Simulation summary

Within MACE-MPA-0+D3(BJ) (machine-learned potential), the (010) face of InGa₂N₃ in #8 (d_slab = 15.0 Å) is found to have a surface energy of 1.69 J/m2.
The (110) face of FeCoB in #69 (d_slab = 7.1 Å) was studied in PET-OMat-S (machine-learned potential), where its surface energy equals 2.63 J/m2.
Within SevenNet-0 (machine-learned potential), the (100) surface of orthorhombic YMnO3 in Pnma (11.2 Å film) is found to have a surface energy of 0.98 J/m2.
The (010) surface of RuRhCoAl3 in Amm2 (4.1 Å film) was studied in r2SCAN, where its surface energy equals 2.53 J/m2.
Within EAM (force field), the (11-20) face of CoAg in #166 (d_slab = 8.0 Å) is found to have a surface energy of 1.31 J/m2.
The (010) face of PtGe₂ in #58 (d_slab = 6.2 Å) was studied in PET-OMat-S (machine-learned potential), where its surface energy equals 0.88 J/m2.
Within PBEsol, the (100) face of RuIr in #12 (d_slab = 4.4 Å) is found to have a surface energy of 2.73 J/m2.
The (101) face of CeFe₂Si₂ in #139 (d_slab = 10.9 Å) was studied in PET-OMat-S (machine-learned potential), where its surface energy equals 2.02 J/m2.
The (11-20) face of ferroelectric LiNbO₃ (d_slab = 10.3 Å) was studied in PET-MAD-S 1.6 (machine-learned potential), where its surface energy equals 1.17 J/m2.
The (010) surface of PtPdGeSi in Pmc21 (18.3 Å film) was studied in PBEsol, where its surface energy equals 1.76 J/m2.
The (110) face of TaVC₂ in #123 (d_slab = 8.6 Å) was studied in PET-OMAD-S (machine-learned potential), where its surface energy equals 1.42 J/m2.
Within r2SCAN+rVV10, the (001) face of MoO₂ in #227 (d_slab = 6.1 Å) (remark: doubtful: it includes the strain energy of another functional's geometry) is found to have a surface energy of 0.50 J/m2.
Measurements on W (Im-3m) find a mean surface energy of 2.9 J/m² (crystal-vapor). The (111) face of W in #229 (d_slab = 7.4 Å) was studied in CHGNet 0.3.0 (machine-learned potential), where its surface energy equals 2.99 J/m2.
Within MACE-MPA-0 (machine-learned potential), the (101) face of BeTa₂ in #140 (d_slab = 3.8 Å) is found to have a surface energy of 2.58 J/m2.
Within SevenNet-l3i5 (machine-learned potential), the (100) face of ordered Ga₀.₂Al₀.₈Sb in #44 (d_slab = 8.7 Å) is found to have a surface energy of 0.46 J/m2.
The (010) face of ordered Hf₀.₅Ti₀.₅Si in #11 (d_slab = 9.2 Å) was studied in PW91 (remark: doubtful: it includes the strain energy of another functional's geometry), where its surface energy equals 1.82 J/m2.